DFT results

[OFR2] RhZn₇ (No. 225), neutral interstitial carbon atom, 32-atom cell: N(E) within ~0.4 eV of EF = 0.303 states/eV per atom
[MS1] C15 TiCo₂, aluminum on the titanium site, 1 in 8: N(E) within ~0.4 eV of EF = 1.291 states/eV per atom
[HSE06] TaMo₃Se₇Te (No. 156), neutral antisite tellurium on the molybdenum sublattice (site 2 of 3), 36-atom cell: N(E) within ~0.4 eV of EF = 0.222 states/eV per atom
[SOGGA11] Hf₃Zr₂CN₄ (No. 107), phosphorus on the carbon site, 1 in 5: N(E) within ~0.4 eV of EF = 0.277 states/eV per atom
[PBEsol] La3NOS2 (C2/m) (remark: doubtful): harmonic average of the effective mass of holes over crystal directions = 2.739 m0
[r2SCAN+D3(BJ)-ATM] Ga9NAs8 (P31m), neutral Ga vacancy (site 3 of 4), 36-atom cell, from the pure elements (remark: doubtful): defect formation energy = 3.53 eV
[PBEsol+D3] BaMg₂Au (No. 63): N(E) within ~0.2 eV of EF = 0.565 states/eV per atom
[r2SCAN+rVV10] Zr3FeCu (C2/m), (100) surface, 11.8 Å film: vacuum work function = 2.94 eV